Simulation summary

Er5GeS5 (#12) | r2SCAN | formation energy: -2.15 eV atom⁻¹
NaBa3Ti5Ta3O21 (Cmc21) | LDA | formation energy: -3.33 eV atom⁻¹
orthorhombic MgSiN2 (Pna21), temperature: 900, bands: hse06, carriers: holes, doping: 19 | derived from AMSET without the carriers' screening of phonons (r2SCAN's bands fitted to HSE06's, with spin-orbit coupling), and from the phonons' Boltzmann equation (r2SCAN) | maximum p-type thermoelectric figure of merit at 900 K (κ_L scaled from 300 K): 0.0265
Ga2Au2Sr (#129) | the bands' velocities (r2SCAN, with PBEsol's spin-orbit correction) | intraband plasma energy at the r2SCAN level: 4.84 eV
Ti3Bi (Cmcm), (130) surface | r2SCAN | E_vac − E_F: 3.63 eV
Cu2AgSbS4 (#121) | HSE06 | volume: 21.2 Å³/atom
AuRbS (#63) | a photodiode's simulation (drift-diffusion, with HSE06's gap and carriers and r2SCAN+rVV10's spectrum) | bandwidth-efficiency product: 0.00 GHz | photodiode quantum efficiency (QE) at 980 nm: 0.00 %
AuHgCuSiS4 (#82) | HSE06 | theoretical direct gap E_g^dir: 1.13 eV
pyrochlore V2Lu2O7 (#227), temperature: 300 | Boltzmann equation in the hybrid HSE06 | average phonon linewidth-to-frequency ratio at 300 K from the Boltzmann transport equation with HSE06: 17.73 %
Bi3Pt2Sb (#4) | vdW-DF-cx | ρ_calc: 12.71 g/cm3 | signed distance to the hull of all other phases (positive above): 9 meV atom⁻¹ | density of states at the Fermi level: 0.28 per eV per atom
RuRhGa2 (Fm-3m) | r2SCAN | volume: 13.4 Å³/atom
ZnCd2Hg2Se5 (#5), (221) facet | r2SCAN+rVV10 | surface energy per unit area: 0.42 J/m2
Al2SbP (#122) | AMSET without the carriers' screening of phonons (r2SCAN's bands fitted to HSE06's, with spin-orbit coupling) | p-type carrier mobility at 900 K computed with AMSET: 27 cm2/V·s | maximum p-type power factor at 900 K from AMSET: 39.7 μW/(cm K²) | S (AMSET, p = 10¹⁹ cm⁻³, T = 900 K): 491 uV/K | figure of merit zT at 900 K and optimal hole doping, using an assumed value of κ_l: 1.53 | AMSET hole mobility along the second-best axis at 900 K: 25 cm2/V·s | 1/τ_POP (holes, pure crystal, 900 K): 68.2 per ps
Ga2SiO5 (#58) | r2SCAN | κ-weighted median phonon MFP (r2SCAN, BTE, 300 K): 52.9 nm | directionally averaged lattice thermal conductivity κ_l at 300 K for a monoisotopic composition (Peierls–Boltzmann equation, r2SCAN): 5.38 W/mK | relative weight of four-phonon processes in the scattering of heat-conducting phonons at 300 K (r2SCAN Boltzmann transport): 12.9 %
InAs2Se6 (#15), (22-1) facet | r2SCAN+rVV10 | surface energy per unit area: 0.22 J/m2
CaBi2O7B2 (#176) | G0W0 from r2SCAN (with r2SCAN's spin-orbit coupling added) | theoretical minimum direct band gap (G0W0+SOC): 4.03 eV | theoretical G₀W₀+SOC gap difference E_g(direct) − E_g(fundamental): 0.00 eV